Within r2SCAN+rVV10, restructured C54 TiSi$_2$(001) with 0.6 I nm⁻² adsorbed on the initially bare surface (1.57 nm² surface cell) is found to have a Bader charge state (average net charge) of newly added I attached to 2 Ti of -0.57 e and an average I–Ti bond length of added I bonded to 2 Ti of 2.900 Å.